| Compound | Method | Eckart κ(T) for the highest transition state at T = 100 °C | Eckart κ(T) for the highest transition state at T = 200 °C | Eckart κ(T) for the highest transition state at T = 300 °C | Eckart κ(T) for the highest transition state at T = 400 °C |
|---|---|---|---|---|---|
| homogeneous gas reaction in which SiCl(CH3)3 and AlCl3 swap ligands to yield SiCl2(CH3)2 and Al(CH3)Cl2 | ωB97M-V//ωB97X-D3(BJ) | 1 | 1 | 1 | 1 |
| the gas-phase silylation Nb(CH3O)5 + SiH4 → Nb(CH3O)4(SiH3) + CH3OH | ωB97M-V//ωB97X-D3(BJ) | 2.4 | 1.7 | 1.5 | 1.3 |
| gas-phase protolysis MoH2Cp2 + HI → MoH2CpI + CpH | ωB97M-V//ωB97X-D3(BJ) | 1 | 1 | 1 | 1 |
| homogeneous gas-phase protolytic reaction between Co(CH2CHCH2)(CO)3 and N2H4 producing Co(NH2NH)(CO)3 and CH3CHCH2 | ωB97M-V//ωB97X-D3(BJ) | 4.1 | 2.3 | 1.7 | 1.5 |